1. S substituting for Si at the coincidence interface of B20 CoSi(001) with Ru(0001), 1 solute per 0.96 nm², 5:15 surface unit cell match, twist angle 11.6°, Ru strain 2.5% and -1.4%: DFT (r2SCAN) (remark: not checked against measurements; an idealized interface, with no sites tried inside the Ru; the host has moments that may be an artifact; the interface was relaxed in a higher electronic state; the conductor would break within itself first) free surface segregation energy, bulk CoSi substitutional site → CoSi fracture surface (negative when surface-bound) -2.51 eV